Calculated properties

DFT-r2SCAN run on orthorhombic TiSi2 (Fddd, orthorhombic), migration of the fluorine interstitial, with a the shortest axis and c the longest, at the highest saddle for diffusion within the (010) plane, F next to 2 Ti and 2 Si, host Si displaced off the lattice sites finished: QTAIM atomic charge q(F) = -0.91 e, fluorine atomic volume V from Bader partitioning = 8.8 Å^3
r²SCAN on r²SCAN+rVV10 geometries run on clean (-111) face of HfO2 in the monoclinic phase, F atom (bonded to C; one of 5 alike) of intact adsorbed hexafluoroacetylacetone (enol), coverage 0.76 per nm² (remark: at best metastable, as a reacted form is lower) finished: ground-state Bader charge of F = -0.66 e, F Bader charge (core-hole state, incl. hole charge) = 0.06 e, increase in the adsorbate's Bader electron population with the core hole (an overestimate of the charge transfer) = 0.11, peak-to-peak variation of the initial-state fluorine 1s shift among like atoms = 0.15 eV
r²SCAN on r²SCAN+rVV10 geometries run on bare NiAl(110), F atom (bonded to Al of the surface) of reacted SF4 (split into S (on Al and Ni), 2 × F (on Al and Ni) and 2 × F (on Al)), coverage 1.08 per nm² (remark: other products may be lower) finished: ground-state Bader charge of F = -0.84 e, F Bader charge (core-hole state, incl. hole charge) = -0.09 e, increase in the adsorbate's Bader electron population with the core hole (an overestimate of the charge transfer) = 0.33
r²SCAN on r²SCAN+rVV10 geometries run on H-terminated Si(100)-(2×1) (one H per dimer atom), F atom (in FN; bonded to N) of reacted NF3 (split into FN (on Si) and 2 × F (on Si)), coverage 0.85 per nm² (remark: other products may be lower; less sure, as electrons probably drifted into a level that the hole pulls down) finished: F Bader charge (core-hole state, incl. hole charge) = 0.11 e, increase in the adsorbate's Bader electron population with the core hole (an overestimate of the charge transfer) = 0.57